r²SCAN gives Mo (Im-3m) (remark: not checked against measurements) a contribution of closed electron sheets to the total Fermi surface area of 50 % and a closed hole pocket share of the Fermi surface area of 50 %.

r²SCAN gives Rh₂Si (Pnma) (remark: not checked against measurements) a S_F,open/S_F,total of 48 % and a contribution of closed electron sheets to the total Fermi surface area of 51 %.

r²SCAN predicts that D022 Al3Ti (I4/mmm) (D022 structure) (remark: not checked against measurements) has a S_F,open/S_F,total of 71 % and a closed hole pocket share of the Fermi surface area of 29 %.

r²SCAN gives Re₃N (P-6m2) (remark: not checked against measurements) a S_F,open/S_F,total of 89 % and a contribution of closed electron sheets to the total Fermi surface area of 11 %.